Within r2SCAN, dissolved Ni in ZrC [Fm-3m] (rich limits set by the pure elements or spontaneous vacancies, ignoring other compounds) (remark: this method missed its lab check) is found to have an equilibrium activation energy of diffusion by C vacancies, from its most stable site (Zr-rich) of 2.54 eV and an equilibrium activation energy of diffusion by C vacancies, from its most stable site (C-rich) of 3.68 eV.